Computed values

At the r2SCAN+rVV10 level, Im-3m Nb(100) on P4/nmm ZrS(001) shows a work of separation of 2.61 J/m², a shortest distance across of 2.41 Å and a contact potential of 0.46 eV.
At the r2SCAN+rVV10 level, Fddd RuAl2(101) on Pna21 ZnSiN2(010) shows a work of separation of 2.47 J/m², a shortest distance across of 1.96 Å and an interface dipole of 0.22 eV.
According to r2SCAN+rVV10, a film of GaAs(110) on AlGaAs$_{2}$(112) [zincblende (110)], fit 2 has a work of separation of 1.79 J/m², a shortest distance across of 2.45 Å and an interface dipole of -0.01 eV.
At the r2SCAN+rVV10 level, Fm-3m Au(111) on P63mc ZnO(11-20) (remark: this method failed a lab check: work of separation) shows a work of separation of 1.12 J/m².
At the r2SCAN+rVV10 level, Pm-3m CoAl(100) on P21/c ZnAs2(100) (remark: this method failed a lab check: work of separation) shows a work of separation of 3.13 J/m².
According to r2SCAN+rVV10, a film of Li$_{3}$PO$_{4}$(100) on Cu$_{2}$HgSiS$_{4}$(110) has a work of separation of 0.31 J/m², a shortest distance across of 2.57 Å and an interface dipole of -0.35 eV.
At the r2SCAN+rVV10 level, a film of ZrTe(10$\bar{1}$0) on PbZrO$_{3}$(001) (remark: this method failed a lab check: work of separation) shows a work of separation of 0.37 J/m².
At the r2SCAN+rVV10 level, a film of La$_{2}$O$_{2}$Se(0001) on As$_{2}$Te$_{3}$(001) shows a work of separation of 0.43 J/m², a shortest distance across of 2.76 Å and an interface dipole of -0.36 eV.